DFT (LDA) run on GeSi3C3Sn in Cm finished: average volume per atom = 13.4 Å³ per atom
PBEsol+D3(BJ) run on Zn2Hg2MgS5 in Imm2 finished: average volume per atom = 22.0 Å³ per atom
Stillinger-Weber (force field) run on Zn3S2Te in Imm2 finished: average volume per atom = 22.8 Å³ per atom
DFT-HSE06 run on GaIn4P3Sb2 in R3m finished: average volume per atom = 28.2 Å³ per atom
DFT-r2SCAN run on Al2BaPo4 in I422 finished: average volume per atom = 38.7 Å³ per atom
BEEF-vdW run on IrLa2Te in R-3m finished: average volume per atom = 31.0 Å³ per atom
rev-vdW-DF2 run on ZrHfPb2O6 in P1 finished: average volume per atom = 14.3 Å³ per atom
DFT-PBEsol run on Be2Nb in P6/mmm finished: average volume per atom = 11.4 Å³ per atom
vdW-DF3-opt2 run on NbZrSe4 in P2/m finished: average volume per atom = 23.0 Å³ per atom
DFT-r2SCAN run on ZnTl2Se4 in I-42m finished: average volume per atom = 28.7 Å³ per atom
HSEsol run on GaNaSe2S in Cm finished: average volume per atom = 23.2 Å³ per atom
SG4 run on Fr2WOCl5 in I4mm finished: average volume per atom = 31.2 Å³ per atom
DFT-PBEsol run on Sc2NO in C2/m finished: average volume per atom = 10.9 Å³ per atom
SCAN run on AlGaInBAs4 in I-4 finished: average volume per atom = 21.3 Å³ per atom
SevenNet-l3i5+D3(BJ) (machine-learned potential) run on SOBr2 in P2_1/m finished: average volume per atom = 27.1 Å³ per atom
WC run on Cd2SrO3 in P-3m1 finished: average volume per atom = 14.0 Å³ per atom